* bare GaAs(110), surface As atom (bonded to Ga, and to N of the adsorbate; 0.1 Å above the adsorbate-free surface's top heavy atom) beside reacted NF3 (split into FN (on As and Ga) and 2 × F (on Ga)), coverage 0.74 per nm²: r2SCAN ΔSCF on r2SCAN+rVV10 geometries (remark: its lab check passed, but had no case like this; other products may be lower; less sure, as electrons probably drifted into a level that the hole pulls down) core-level As 3d5/2 binding-energy shift (relative to the substrate's own line) 0.77 eV, final-state (screening) part of the As 3d5/2 shift (relative to the substrate's own line) -0.24 eV